DFT results

Q: What does MACE-MPA-0 (machine-learned potential) give for Ta5WSn2 (P-4m2)?
A: The atomic volume is 18.2 Å3/atom.